Calculated properties

When a substitutional tellurium impurity at the iodine site (TeI) in monoclinic MgH4O2I2 (C2/m) (1-in-6 replacement) is calculated with DFT (PBEsol), the net spin moment of the cell is 1 μB and the largest spin moment on one atom is 0.322 μB.
We ran HLE17 on a neutral sodium-on-zinc antisite defect (NaZn) (site 2 of 3) in monoclinic KNaZn3O4 (Cm) (supercell size: 27 atoms) and found that its net spin moment of the cell is 1.005 μB and its largest spin moment on one atom is 0.408 μB.
We ran DFT (PBEsol) on As substituting for S in ZnGa2S4 (P-42m) (1 in 16) and found that its net spin moment of the cell is 1 μB and its largest spin moment on one atom is 0.349 μB.
When a substitutional niobium impurity at the magnesium site (NbMg) in CaIrO3-type magnesium metasilicate (1-in-12 replacement) is calculated with r2SCAN meta-GGA, the net spin moment of the cell is 1 μB and the largest spin moment on one atom is 0.608 μB.
We ran r2SCAN meta-GGA on Cr substituting for In in chalcopyrite AgInS2 (I-42d) (1 in 10) and found that its net spin moment of the cell is 3 μB and its largest spin moment on one atom is 2.910 μB.
We ran DD-PBE0 on a substitutional aluminum impurity at the silicon site (AlSi) in monoclinic Mg4TiSiO8 (C2/m) (1-in-4 replacement) and found that its net spin moment of the cell is 1 μB.
We ran r2SCAN meta-GGA on a substitutional tellurium impurity at the iodine site (TeI) (next to 3 Cs, 1 In and 2 Rb) in monoclinic Cs2RbInI4 (P2/m) (1-in-16 replacement) and found that its net spin moment of the cell is 1 μB and its largest spin moment on one atom is 0.255 μB.
When a substitutional platinum impurity at the titanium site (PtTi) in perovskite YTiO3 (1-in-8 replacement) is calculated with GAM (remark: doubtful: the moment doesn't fit the electron count, so bands are partly filled on this k-mesh), the net spin moment of the cell is 5.362 μB and the largest spin moment on one atom is 0.810 μB.
We ran HSE06 hybrid DFT on a substitutional germanium impurity at the aluminum site (GeAl) (next to 1 As and 3 P) in trigonal In2AlPAs2 (P3m1) (1-in-8 replacement) (remark: doubtful) and found that its net spin moment of the cell is 0.500 μB and its largest spin moment on one atom is 0.083 μB.
We ran r2SCAN+rVV10 on a neutral molybdenum monovacancy (VMo) in a sheet of CoTeMoO6 (supercell size: 36 atoms) (remark: not the ground state) and found that its net spin moment of the cell is 14 μB and its largest spin moment on one atom is 2.659 μB.
We ran r2SCAN meta-GGA on a substitutional iron impurity at the indium site (FeIn) (next to 2 N and 2 P) in tetragonal In3NP2 (I-4m2) (1-in-15 replacement) and found that its net spin moment of the cell is 4.999 μB and its largest spin moment on one atom is 3.582 μB.
We ran r2SCAN meta-GGA on a neutral cesium monovacancy (VCs) (9-fold site) in monoclinic Cs3IrF6 (C2/m) (supercell size: 30 atoms) and found that its net spin moment of the cell is 1 μB.